DFT results

Crystal  Space group  Case  Theory  Remark  Highest-frequency Γ mode without LO–TO splitting [1/cm]
fluorite-type CoSi2  Fm-3m  +2.4% uniaxial strain along [111], other dimensions held  GFN1-xTB (tight binding)  without LO-TO splitting  316